reaction SiH2Cl2* → SiH2Cl* + Cl* on Si-terminated IrSi(011) (axes b < a < c) precovered with 8.9 Cl per nm², 1.57 nm² cell by optB88-vdW//rev-vdW-DF2 (remark: the same calculation in rev-vdW-DF2 missed its lab check on clean surfaces' barriers; the layer rearranges into a higher form than its reference, and a lower one may exist) => forward activation barrier from the adsorbed reactant 0.98 eV, E$_{a}$ of the reverse step, with the products adsorbed apart as the reference 0.84 eV, apparent activation barrier, referenced to the gas-phase reactant 0.55 eV
monoclinic P21/c HfO$_{2}$ doped with 6.25% Ti on the cation sites, clamped to the polar phase's (001) plane at 0% biaxial strain, in its own lowest orientation, one quasi-random Hf30Ti2O64 cell by DFT (LDA) (remark: not checked against measurements) => energy relative to the polar orthorhombic Pca2_1 film -48.7 meV per formula unit